With HSE06, we obtain for rhombohedral Co(NH₃)₃(CN)₃ (R3̄, rhombohedral) a calculated E_gap of 5.96 eV.
With r2SCAN+U, we obtain for rhombohedral FrUCl₆ (R3̄m, rhombohedral) a number of 6d electrons per uranium atom in filled states of 2.5, a number of 5f electrons per uranium atom in filled states of 2.6, an occupied U 5f band center relative to the valence band maximum of -0.74 eV, a number of 3p electrons per chlorine atom in filled states of 5.3 and an occupied Cl 3p band center relative to the valence band maximum of -1.34 eV.
With r2SCAN+U+rVV10, we obtain for trigonal TlFe₂Br₆Cl₂ (P3̄, trigonal) a Tl magnetic moment of -0.20 Bohr magnetons, a Fe magnetic moment of 3.77 Bohr magnetons, a Br magnetic moment of 0.06 Bohr magnetons and a Cl magnetic moment of 0.19 Bohr magnetons.
Calculations on tetragonal Rb₈Au₅Cl (I4̄, tetragonal) with r2SCAN yield a density of states at the Fermi level of 0.70 per eV per atom.
With r2SCAN, we obtain for triclinic Li₂Ag(CO₃)₂ (P1̄, triclinic) an EFG Vzz (C) of 2.95 ×10²¹ V/m² and a C quadrupolar asymmetry parameter ηQ of 0.16.
With HSE06, we obtain for Na2CeNpN4 (P2/m) a calculated E_gap of 2.17 eV.
Calculations on tetragonal CaRhPdSn₂ (P4/nmm, tetragonal) with r2SCAN yield a calcium 3d density of states at the Fermi energy per eV per calcium atom of 0.29, a rhodium 4d density of states at the Fermi energy per eV per rhodium atom of 0.29, a palladium 4d density of states at the Fermi energy per eV per palladium atom of 0.21, a tin 5s density of states at the Fermi energy per eV per tin atom of 0.052 and a tin 5p density of states at the Fermi energy per eV per tin atom of 0.39.
Calculations on monoclinic HgNp₂Cl₆ (C2/m, monoclinic) with r2SCAN+rVV10 yield an average atomic basin volume of mercury from Bader analysis of 44.0 Å³, an average atomic basin volume of neptunium from Bader analysis of 22.3 Å³ and an average atomic basin volume of chlorine from Bader analysis of 32.8 Å³.
Calculations on monoclinic IrNb₃S₈ (C2/c, monoclinic) with r2SCAN+rVV10 yield a maximum ρλ over the transport axes of 298 ×10⁻¹⁶ Ω m².
With r2SCAN, we obtain for Li5Zn2Al2 (P-3m1) a Li–Zn nearest-neighbor distance of 2.60 Å, a Zn–Al nearest-neighbor distance of 2.66 Å and a Li–Al nearest-neighbor distance of 2.70 Å.
With r2SCAN, we obtain for full-Heusler Co₂ZrGa (Fm3̄m, cubic) a number of 3d electrons per cobalt atom in filled states of 7.8, a centroid of the occupied Co 3d PDOS (EF = 0) of -2.24 eV, a number of 4d electrons per zirconium atom in filled states of 3.3, a centroid of the occupied Zr 4d PDOS (EF = 0) of -2.79 eV, a number of 4s electrons per gallium atom in filled states of 1.2 and a centroid of the occupied Ga 4s PDOS (EF = 0) of -7.55 eV.
Calculations on orthorhombic Ca₂Pd₂Sn (Fdd2, orthorhombic) with r2SCAN yield an elastic constant C11 of 90.9 GPa, an elastic constant C12 of 47.6 GPa, an elastic constant C13 of 44.3 GPa, an elastic constant C22 of 75.2 GPa, an elastic constant C23 of 50.6 GPa and an elastic constant C33 of 93.9 GPa.
Calculations on rhombohedral CeAg₂TeO₆ (R3̄, rhombohedral) with r2SCAN yield a volume per atom of 13.3 Å³ per atom.
With r2SCAN, we obtain for rhombohedral RhPdPt₂ (R3̄m, rhombohedral) a reflectivity at 450 nm of 70 %, a reflectivity at 550 nm of 75 %, a reflectivity at 633 nm of 77 % and a reflectivity at 650 nm of 77 %.
With r2SCAN, we obtain for orthorhombic Nb₂AsP (Imm2, orthorhombic) a free-carrier plasma energy without interband screening of 1.68 eV, a smallest principal value of unscreened ħω_p of 0.95 eV, a lowest plasmon frequency of 20.72 eV, a solar-weighted absorptance of an optically thick sample of 49 %, a T_lum (film thickness 10 nm) of 22 % and a width of the energy range where the principal components of Re ε differ in sign of 0.00 eV.
With r2SCAN+rVV10 shifted to the HSE06 gap, we obtain for rhombohedral RbLi₂PuBr₆ (R3, rhombohedral) a refractive index at 589 nm (E ⊥ c) of 1.77 and a refractive index along the c axis at 589 nm of 1.76.
With r2SCAN, we obtain for orthorhombic Li₂SiOS₂ (Cmc2₁, orthorhombic) an E_above_hull of 39 meV/atom, a cohesive energy per atom of 4.49 eV per atom and a crystal density of 1.98 g/cm^3.
Calculations on monoclinic Cs₆TlAs₃ (P2₁/m, monoclinic) with r2SCAN+rVV10 yield an occupied As 4s band center relative to the valence band maximum of -9.05 eV, a number of 4p electrons per arsenic atom in filled states of 4.4 and an occupied As 4p band center relative to the valence band maximum of -0.71 eV.
With r2SCAN+rVV10, we obtain for monoclinic Ag₂SbTe₂ (Pm, monoclinic) a volume per atom of 28.5 Å³ per atom.
Calculations on monoclinic Sc₆SbSe₂S₃ (C2/m, monoclinic) with r2SCAN yield a density of states at the Fermi level of 0.44 per eV per atom.
With r2SCAN, we obtain for Rb2MoAs2O9 (P-1) an elastic constant C24 of -0.5 GPa, an elastic constant C25 of 4.8 GPa, an elastic constant C26 of 7.6 GPa, an elastic constant C34 of 1.9 GPa, an elastic constant C35 of 10.5 GPa and an elastic constant C36 of -1.5 GPa.
With r2SCAN, we obtain for Pr2ZrS5 (Pnma) an average atomic basin volume of praseodymium from Bader analysis of 18.8 Å³, an average atomic basin volume of zirconium from Bader analysis of 12.6 Å³ and an average atomic basin volume of sulfur from Bader analysis of 25.0 Å³.
Calculations on hexagonal Sc₂Si (P6̄2m, hexagonal) with r2SCAN yield an elastic constant C11 of 163 GPa, an elastic constant C12 of 48.6 GPa, an elastic constant C13 of 60.5 GPa, an elastic constant C33 of 114 GPa and an elastic constant C44 of 63.1 GPa.
Calculations on hexagonal Y₃PtGa₃Ge₂ (P6̄2m, hexagonal) with r2SCAN yield a number of 4d electrons per yttrium atom in filled states of 2.1, a centroid of the occupied Y 4d PDOS (EF = 0) of -2.98 eV, a number of 5d electrons per platinum atom in filled states of 8.9, a centroid of the occupied Pt 5d PDOS (EF = 0) of -4.29 eV, a number of 4s electrons per gallium atom in filled states of 1.1 and a centroid of the occupied Ga 4s PDOS (EF = 0) of -7.15 eV.